Computed values

According to PBEsol, GaIn3Y2N6 (Pmm2) (under 4 GPa) has a lattice parameter along the a axis of 3.279 Å, a b-axis length of 4.678 Å, a lattice constant c of 9.769 Å, a density ρ of 7.492 g/cm3 and a mean distance to the closest neighbouring atom of 2.278 Å.
According to r²SCAN, Nb3AsP2 (C2) ((001)-plane biaxial strain: +1.6%, cell clamped out of plane) has an energy relative to the unstrained structure of 11.04 meV/atom and an average in-plane stress (tensile positive) of 6.719 GPa.
According to PET-MAD-S 1.6 (machine-learned potential), Sn3Ge3N8 (P-6) (biaxially strained by +1% in the (0001) plane) has a cell volume per atom of 14.6 Å^3/atom.
At the PBE level, GaLuO3 (I4/mcm) shows an E_form of -2.56 eV/atom.
According to RPBE, NiAuSe2 (Amm2) has a density of states within about 0.4 eV of the Fermi energy of 0.734 states/eV per atom.
According to HSE06, Bi5Sb3 (R3m) (uniaxial strain ε = -1.6% along [11-20]) (remark: doubtful: the step to a band edge, which was taken from another method's bands, may not hold here) has a theoretical band gap of 0.00 eV.
According to r²SCAN, ThGeTe (I4/mmm) (remark: without LO-TO splitting) has a highest-frequency Γ mode without LO–TO splitting of 189 cm⁻¹.
According to PET-MAD-S 1.6 (machine-learned potential), GeSi2 (C2/m) (biaxially strained by -1.5% in the (001) plane) has an energy relative to the unstrained structure of 4.883 meV/atom and an average in-plane stress (tensile positive) of -2.498 GPa.